First-principles data

Calculations on CdHg5Se2Te4 (Cm, no. 8) (at 2 GPa) with DFT-PBEsol yield a lowest optical phonon at the zone centre (negative if imaginary) of 14.86 cm⁻¹.
With DFT-HSE06, we obtain for YCoAl5 (P4/mmm, no. 123) (uniaxially strained by +3% along [100]) a lowest optical phonon at the zone centre (negative if imaginary) of 147.3 cm⁻¹.
With DFT-HSE06, we obtain for Rb2AuBi (Cmcm) (on the lattice of Rb2AgBi) a lowest optical phonon at the zone centre (negative if imaginary) of 24.03 cm⁻¹.
Calculations on Heusler FeCo2Ge (Fm-3m) (+1.6% uniaxial strain along [111], other dimensions held) with MACE-MPA-0 (machine-learned potential) yield a lowest optical phonon at the zone centre (negative if imaginary) of 175.1 cm⁻¹.